DFT results

Calculations on Te2PtS6 (C2/m) (+0.75% uniaxial strain along [010]) with rev-vdW-DF2 yield a theoretical energy gap of 0.4 eV.